amorphous In-Ga-Zn-O (In:Ga:Zn = 2:3:1), O atom (bonded to 1 In and 2 Ga; to 2 In and 2 Ga without the defect; 2.54 Å from the defect) at an O vacancy with one H 2.9 Å away (charge -1; as H on metal; the missing O was bonded to 1 In and 2 Ga; the metals nearest to the vacant site are Ga at 1.4 Å, Ga at 1.6 Å, In at 2.2 Å, Ga at 2.8 Å and Ga at 3.5 Å)
functional: DFT (r2SCAN)
remark: not checked against measurements; a learned potential made the glass; metals trap two of the electrons, and in HSE06 such forms are almost never as stable as charge +1; without the cell's charged background, about 0.2 eV higher per unit of positive charge; with the core hole its sign may differ
O 1s binding energy shift in the initial-state approximation, relative to the O mean in the pristine film: -0.16 eV
O 1s binding energy shift in the initial-state approximation, relative to the same atom without the defect: -0.58 eV

polar orthorhombic HfO2 (Pca2_1), complex of H at an interstitial site and Hf-site Sr, charge 0, spin 1/2, about C1 symmetry, nucleus: Hf with 7 O at 2.01 to 2.26 Å, 2.08 Å from the atom with the most spin
functional: r2SCAN on HSE06 geometries
remark: this charge is never the stable one; the electron may be partly the host's own
Voronoi spin population of the atom: -0.012 electrons